| compound | symmetry | experiment | method | E<sub>form</sub> [eV/atom] |
|---|---|---|---|---|
| KRhS<sub>2</sub> | #166 | - | r2SCAN | -0.94 |
| low-temperature orthorhombic NaCN | #59 | NaCN (Fm-3m): formation enthalpy -87.5 kJ/mol (298 K) | HSE06 | -0.19 |
| Fe<sub>2</sub>Mo<sub>3</sub>N<sub>6</sub> | #193 | - | r2SCAN | -0.40 |
| Cu<sub>2</sub>PdCl<sub>4</sub> | #5 | - | HSEsol | -0.61 |